Calculated properties

Crystal, System, Functional, Remark, Result
H-terminated Ge(111) (one H per surface Ge atom), "etch step (*Ge)3GeBr + HBr(g) → (*Ge)2GeBr2 + *GeH (HBr breaking the Ge-Ge back bond), 1.25 nm² cell", r²SCAN+rVV10, "its k-points omit Γ, so the gap may be too wide", vacuum-aligned HOMO level of the starting slab -4.98 eV; lowest unoccupied orbital energy of the initial slab on the absolute vacuum scale -3.49 eV
β-Si3N4(0001) with 6.0 NH2 and 6.0 NH per nm², "reaction Si-N-H* + AlMe3 → Si-N-AlMe2* + CH4 (next cycle's ligand exchange; following N-H* + SiCl4 → N-SiCl3* + HCl and then N-SiCl3* + NH3 → N-SiCl2(NH2)* + HCl and then N-SiCl2(NH2)* + NH3 → N-SiCl(NH2)2* + HCl and then N-SiCl(NH2)2* + NH3 → N-Si(NH2)3* + HCl; the grafted Si is bonded to one NH of the surface), 1.50 nm² cell", r²SCAN+rVV10, -, vacuum-referenced highest occupied level of the unreacted slab -4.33 eV; position of the initial slab's lowest empty electronic state relative to E_vac -0.68 eV; change in the supercell dipole moment along the outward surface normal from the pre-reaction surface to the TS -0.25 e Å
α-cristobalite SiO2(101) with 4.9 single silanols per nm², "reaction O-GaEt2* + NH2 → O-GaEt(CH2CH2)* + NH3 (hydrogen abstraction by a radical; following O-H* + GaEt3 → O-GaEt2* + C2H6; the grafted Ga is bonded to one O and one OH of the surface), 1.63 nm² cell", r²SCAN+rVV10, -, "ε_HOMO of the product slab relative to the vacuum level after removal of any volatile product -4.20 eV; vacuum-aligned lowest empty level of the slab after reaction and purge of any gaseous product -1.80 eV; difference in surface-normal dipole per cell, reacted surface without any gaseous product minus the step's starting surface (positive towards the vacuum) -0.02 e Å"
hydrogen-passivated Si(100)-2×1 surface with one H bonded to each dimer Si atom, "reaction Si-H* + W(NtBu)2(NMe2)2 → Si-NMe2* + WH(NtBu)2(NMe2) (ligand's swap with surface hydrogen), 1.18 nm² cell", r²SCAN+rVV10, "its k-points omit Γ, so the gap may be too wide", vacuum-referenced highest occupied level of the unreacted slab -5.25 eV; position of the initial slab's lowest empty electronic state relative to E_vac -3.56 eV; ε_HOMO of the product slab relative to the vacuum level after removal of any volatile product -4.89 eV